| formula | space group | case | theory | remark | result | expt. |
|---|---|---|---|---|---|---|
| 3C-SiC | - | uniaxially strained by +2% along [001] | r²SCAN | - | density 3.190 g/cm³; mean distance to the nearest neighbour 1.893 Å; shortest distance from Si to its first shell of neighbours 1.893 Å; longest distance from Si to its first shell of neighbours 1.893 Å; mean transverse strain -0.460 % | unstrained SiC (β (3C), F-43m): density 3.21 g/cm³ (293 K) |
| scandium lanthanum aluminum oxide Sc2LaAlO6 | R3 | - | r²SCAN | doubtful | mean electron effective mass 4.06 electron masses | - |
| WTiCP | R3m | +1.2% equibiaxial strain in (10-10) | GGA-PBEsol | - | lattice constant a 3.123 Å; lattice constant c 17.78 Å; density 9.019 g/cm³; mean distance to the nearest neighbour 2.212 Å; shortest distance from Ti to its first shell of neighbours 2.092 Å; longest distance from Ti to its first shell of neighbours 2.109 Å | - |
| Rb4SnS4 | P-43m | - | GGA-PBEsol | - | mean electron effective mass 0.42 electron masses | - |
| ordered Si0.5Ge0.5 | Cm | - | WC | doubtful: it includes the strain energy of another functional's geometry | energy relative to the Pmma order 0.384 meV/atom | - |
| ordered Mg0.25Cd0.25Zn0.5S | P3m1 | uniaxially strained by -1.5% along [0001] | GGA-PBEsol | - | mean transverse strain 0.464 % | - |
| CO2 | Fd-3m | - | HSE | - | calculated smallest direct gap 6.618 eV | - |
| NbSrO2S | P4/mmm | - | GGA-PBE | - | volume 16.7 Å³ per atom | - |